Computed values

rhombohedral La3Ni2Pt7 intermetallic (space group #166) by DFT-r2SCAN -> mean atoms-in-molecules (AIM) basin volume for La 19.8 Å^3, mean atoms-in-molecules (AIM) basin volume for Ni 11.9 Å^3, mean atoms-in-molecules (AIM) basin volume for Pt 19.8 Å^3
tetragonal Sc5ZrZn4 intermetallic (space group #123) by DFT-r2SCAN -> shortest Sc–Zn bond length 2.87 Å, shortest Sc–Zr bond length 3.22 Å
Sr2Ni4GeAs3 (space group P-4m2) by DFT-r2SCAN -> B0 99 GPa
monoclinic Sr3Au4P2 (strontium gold phosphide) (space group #12) by DFT-r2SCAN -> stiffness coefficient c46 -2.2 GPa